First-principles data

trigonal Gd1 La1 O3 (space group P3m1, #156) by HSE -> net magnetic moment 1.4 μB/atom
LiNiO2 (space group C2/m), +4.5% biaxial strain in the (100) plane by WC -> net magnetic moment 0.2 μB/atom